Computed values

r2SCAN with HSE06's shift gives amorphous (Al2O3)0.247(HfO2)0.329(TiO2)0.301(Ta2O5)0.123 (remark: a learned potential made the glass) a theoretical Tauc gap energy ET of 4.23 eV and a refractive index (633 nm) of 2.031.